Computed values

| compound | space group | system | functional | remark | result | expt. |
|---|---|---|---|---|---|---|
| Cr2As | Fm-3m, no. 225 | - | DFT-LDA | not the ground state | density of states within about 0.4 eV of the Fermi energy 1.397 states/eV per atom; DOS spin polarization near EF 45.45 %; maximum local spin moment 1.777 μ_B | Cr2As (P4/nmm): ordered moment = 1.2 μB (for Cr, 77 K, Cr II site) |
| InYPo2 | R-3m | - | LDA (VWN) | - | density of states within about 0.2 eV of the Fermi energy 0.129 states/eV per atom | - |
| Ga5Al2N7 | Imm2, no. 44 | Imm2 ordering, 43% unlike pairs | HSE | - | theoretical direct band gap 3.522 eV | - |
| FeRhPt4 | Amm2, no. 38 | - | DFT-LDA | - | density of states within about 0.2 eV of the Fermi energy 1.298 states/eV per atom; DOS spin polarization near EF 17.52 %; maximum local spin moment 3.047 μ_B | - |